Calculated properties

1. MgAlCrS₄ (space group #74): r²SCAN C44 53.5 GPa, C55 55.6 GPa, C66 22.3 GPa